Within a mean-field microkinetic model on r2SCAN+rVV10//rev-vdW-DF2 (worse than guessing on published processes), thermal ALD of ZrAl3 on Al-terminated D023-ZrAl3(110) from Zr(N(CH3)2)3Cp, then AlH3(N(CH3)3) (doses: 10 Pa for 2 s then 100 Pa for 10 s, with 5 s purges) (remark: this model missed its lab check; the model has no sink for the precursor's carbon, so any that stays limits growth; the cycles deposit an excess of the co-reactant's metal, with solid AlN favoured; the co-reactant alone keeps depositing its own metal; not yet steady) is found to have a net per-cycle Al growth at 100 °C of 420 atoms/nm² and a net per-cycle Zr growth at 100 °C of 0.00 atoms/nm².